{"formula": "hexagonal Zr6GaAl", "sg": "P-6m2", "case": "neutral Zr vacancy (site 1 of 2), supercell size: 24 atoms", "xc": "rev-vdW-DF2", "density of states within about 0.4 eV of the Fermi level [states/eV per atom]": 0.967}